clean rhodium (111) surface, ordered monolayer of the phosphonic acid C12H24F3O3P (R-PO(OH)2 → RPO3H* + ½ H2, R = 12,12,12-trifluorododecyl) | rev-vdW-DF2 (remark: not checked against measurements; a small difference, which magnifies errors) | incremental reaction energy per added molecule (3.22 → 4.02 nm⁻², negative if exothermic): -2.5 eV | incremental reaction energy per added molecule (4.02 → 4.60 nm⁻², negative if exothermic): -2.0 eV